Simulation summary

r²SCAN run on a-InGaZnO4 (low density, 4.75 g/cc), O atom (bonded to 1 In, 1 Ga and 2 Zn at 1.89 to 2.29 Å), defect-free quenched configuration #7 (remark: such values missed their lab check; a learned potential made the glass; the sign means little, as η is near 1) finished: C_Q(¹⁷O) = 1.69 MHz, EFG asymmetry parameter η = 0.97
LAK on r2SCAN geometries run on amorphous indium gallium zinc oxide with an atomic ratio of In:Ga:Zn = 5:1:6, O atom (bonded to 2 In and 2 Zn; 2.91 Å from the defect) at an O vacancy holding two H (charge 0; as two H on metals; the missing O was bonded to 3 In; nearest metals In at 2.0 Å, In at 2.4 Å, In at 2.5 Å, In at 2.6 Å and In at 3.1 Å) (remark: such values missed their lab check; a learned potential made the glass; includes a lasting rearrangement of the glass) finished: C_Q(¹⁷O) = 1.15 MHz
HSE06 on r2SCAN geometries run on amorphous indium gallium zinc oxide with an atomic ratio of In:Ga:Zn = 5:1:3, O atom (bonded to 2 In and 2 Zn; 3.54 Å from the defect) at an O vacancy holding one H (charge -1; as H on metal; the missing O was bonded to 2 In, 1 Ga and 1 Zn; nearest metals In at 1.8 Å, In at 1.9 Å, In at 2.7 Å, In at 3.3 Å and Ga at 3.6 Å) (remark: such values missed their lab check; a learned potential made the glass; it may ionize in a larger cell; metals trap two of the electrons, and in HSE06 such forms are almost never as stable as charge +1) finished: C_Q(¹⁷O) = -2.41 MHz
r²SCAN run on amorphous In-Ga-Zn oxide (In:Ga:Zn = 1:3:2), O atom (bonded to 1 Ga and 2 Zn; 3.90 Å from the defect) at an O vacancy holding one H (charge -1; as H on metal; the missing O was bonded to 1 In and 3 Ga; nearest metals Ga at 1.8 Å, Ga at 2.2 Å, In at 2.2 Å, Ga at 2.4 Å and Ga at 3.0 Å) (remark: such values missed their lab check; a learned potential made the glass; metals trap two of the electrons, and in HSE06 such forms are almost never as stable as charge +1; includes a lasting rearrangement of the glass) finished: C_Q(¹⁷O) = 5.64 MHz, EFG asymmetry parameter η = 0.88
r2SCAN with semicore states run on amorphous indium gallium zinc oxide with an atomic ratio of In:Ga:Zn = 4:1:1, O atom (bonded to 3 In at 2.06 to 2.11 Å), defect-free quenched configuration #1 (remark: such values missed their lab check; a learned potential made the glass) finished: C_Q(¹⁷O) = 4.75 MHz
r²SCAN run on a-Ga-Zn-O (cation ratio Ga:Zn = 1:5), O atom (bonded to 1 Ga and 3 Zn; 2.97 Å from the defect) at interstitial H (charge +1; as a hydroxyl; nearest metals Zn at 2.4 Å, Zn at 2.6 Å, Zn at 2.6 Å, Zn at 3.0 Å and Ga at 3.0 Å) (remark: such values missed their lab check; a learned potential made the glass) finished: C_Q(¹⁷O) = -1.94 MHz, EFG asymmetry parameter η = 0.44
LAK on r2SCAN geometries run on amorphous Ga-Zn oxide (Ga:Zn = 5:1), O atom (bonded to 3 Ga; 2.80 Å from the defect) at interstitial H (charge -1; as a hydroxyl; nearest metals Ga at 2.4 Å, Ga at 2.4 Å, Zn at 2.9 Å, Ga at 2.9 Å and Ga at 3.3 Å) (remark: such values missed their lab check; a learned potential made the glass; metals trap two of the electrons, and in HSE06 such forms are almost never as stable as charge +1) finished: C_Q(¹⁷O) = 4.45 MHz
LAK on r2SCAN geometries run on a-In-Ga-O (cation ratio In:Ga = 1:1), O atom (bonded to 1 In and 2 Ga; 2.96 Å from the defect) at an O vacancy (charge 0; the missing O was bonded to 3 Ga; nearest metals Ga at 1.5 Å, Ga at 1.7 Å, Ga at 2.5 Å, In at 3.0 Å and Ga at 3.3 Å) (remark: such values missed their lab check; a learned potential made the glass) finished: C_Q(¹⁷O) = 5.39 MHz
LAK on r2SCAN geometries run on a-In-Ga-O (cation ratio In:Ga = 3:1), O atom (bonded to 1 In and 2 Ga; 3.18 Å from the defect) at an O vacancy (charge 0; the missing O was bonded to 1 In and 2 Ga; nearest metals Ga at 1.6 Å, Ga at 1.9 Å, In at 2.0 Å, Ga at 3.2 Å and In at 3.2 Å) (remark: such values missed their lab check; a learned potential made the glass) finished: C_Q(¹⁷O) = -3.70 MHz
LAK on r2SCAN geometries run on amorphous indium gallium zinc oxide with an atomic ratio of In:Ga:Zn = 10:1:1, O atom (bonded to 3 In; 3.09 Å from the defect) at interstitial H (charge +1; as a hydroxyl; nearest metals Zn at 2.4 Å, In at 2.6 Å, Ga at 2.6 Å, In at 2.7 Å and In at 2.8 Å) (remark: such values missed their lab check; a learned potential made the glass) finished: C_Q(¹⁷O) = 3.57 MHz
LAK on r2SCAN geometries run on a-In-Zn-O (cation ratio In:Zn = 2:1), O atom (bonded to 3 In and 1 Zn; 3.45 Å from the defect) at interstitial H (charge -1; as a hydroxyl; nearest metals Zn at 2.5 Å, Zn at 2.6 Å, In at 2.6 Å, In at 2.6 Å and In at 2.8 Å) (remark: such values missed their lab check; a learned potential made the glass; it may ionize in a larger cell; metals trap two of the electrons, and in HSE06 such forms are almost never as stable as charge +1; includes a lasting rearrangement of the glass) finished: C_Q(¹⁷O) = 2.33 MHz
r²SCAN run on amorphous In-Ga-Zn oxide (In:Ga:Zn = 1:1:4), O atom (bonded to 2 In and 2 Zn; 3.49 Å from the defect) at an O vacancy holding one H (charge -1; as H on metal; the missing O was bonded to 1 Ga and 2 Zn; nearest metals Zn at 1.6 Å, Zn at 1.7 Å, Zn at 2.1 Å, Zn at 2.2 Å and Zn at 3.3 Å) (remark: such values missed their lab check; a learned potential made the glass; it may ionize in a larger cell; metals trap two of the electrons, and in HSE06 such forms are almost never as stable as charge +1; includes a lasting rearrangement of the glass) finished: C_Q(¹⁷O) = -1.90 MHz, EFG asymmetry parameter η = 0.37